Simulation summary

With DFT-PBEsol, we obtain for orthorhombic Ge2 Si2 Ti1 V1 in F222 a D(E) averaged from about 0.2 eV below to about 0.2 eV above EF of 0.360 states/eV per atom, a G_Hill of 116.5 GPa, a Young's modulus E in the Hill approximation of 278.4 GPa, a Poisson's ratio (Voigt–Reuss–Hill average) of 0.195, a polycrystalline longitudinal elastic wave velocity vl of 7.185 km/s and a transverse sound velocity vt of the polycrystalline aggregate of 4.422 km/s. Calculations on orthorhombic Ag1 Ca2 Cu1 La2 O8 in Amm2 with MACE-MPA-0 (machine-learned potential) yield a formation energy from the elements of -2.23 eV/atom. With SCAN, we obtain for monoclinic indium selenide bromide in P21/m a CBM effective mass of 0.22 mₑ. Calculations on monoclinic ordered Hf0.25Ti0.75O2 in Cm (biaxial ε∥ = +1%, (100) plane) with DFT-PBEsol yield an elastic strain energy of 1.831 meV per atom and a mean biaxial stress (tension positive) of 2.590 GPa. With DFT (r2SCAN), we obtain for NbRu5Al4 in P4/mmm (at 5 GPa) a V/N of 13.6 Å³ per atom. Calculations on Re8Ge in I4/mmm with SevenNet-0 (machine-learned potential) (remark: without LO-TO splitting) yield a highest Γ-point phonon frequency of 162 cm-1. With rSCAN, we obtain for low cristobalite (silica) (under +1.5% shear between [001] and [110]) a CBM effective mass of 0.53 mₑ. In experiments on SiO2 (amorphous), the electron mass is 0.5 m_e (film, tunnelling effective mass, thermally grown thin oxide, Fowler-Nordheim tunnelling). With DFT-PBEsol, we obtain for tetragonal Bi1 P1 Tl2 in I-42d a V/N of 33.1 Å³ per atom.